Computed values

Formula, Symmetry, Functional, Result, experiment
Cs4Li4Cu2Ga2Se5S3, "C2, no. 5", DFT-r2SCAN, elastic shear modulus 17 GPa; Young's modulus 42 GPa, -
ScHf2TaC4, "R-3m, no. 166", DFT-r2SCAN, mean atomic volume 12.1 Å³/atom, -
Sc2Ti5Al13, "P4/mmm, no. 123", DFT-r2SCAN, D_calc 3.43 g/cc; energy relative to competing phases 110 meV per atom; atomisation energy per atom 4.28 eV per atom; electronic DOS g(EF) 0.61 per eV per atom, -
Th2CAs, I-42d, r²SCAN+rVV10, D_calc 10.65 g/cc; energy relative to competing phases 119 meV per atom; atomisation energy per atom 6.77 eV per atom; electronic DOS g(EF) 0.41 per eV per atom, -
CsLuO2, P63/mmc, "the study of doping limits (r²SCAN, against HSE06's band edges)", E_pin(p-type) − E_VBM 0.33 eV; n-type Fermi-level limit below EC 1.27 eV, -
Tl3In(SO4)4F4, "P-1, no. 2", r²SCAN+rVV10, compression modulus 40 GPa, -
CoPt2, "P63mc, no. 186", DFT-r2SCAN, weighted surface energy of the Wulff shape 1.48 J/m²; largest {hkl} Wulff area fraction 46 %; equilibrium morphology flatness 1.81; elongation of the equilibrium crystal shape 1; sphericity of the equilibrium crystal shape 0.84; formation energy of a 5 nm nanoparticle 0.082 eV per atom, -
Nb4O9(O2), "C2, no. 5", DFT-HSE06, calculated direct band gap 3.35 eV; calculated Eg (with SOC) 3.34 eV, -
2H-LiTaS2, -, r²SCAN+rVV10, total magnetic moment per atom 0.00 μB/atom, -
Mg32TeSe25S6, "R3m, no. 160", DFT-r2SCAN, elastic shear modulus 47 GPa; Young's modulus 115 GPa, -
wurtzite ZnS, P63mc, DFT-r2SCAN, formation enthalpy -0.98 eV per atom, ZnS (phase not stated): formation enthalpy -205.98 kJ/mol (298.15 K)
Sr19SiO20, "P21, no. 4", DFT-r2SCAN, compression modulus 82 GPa, -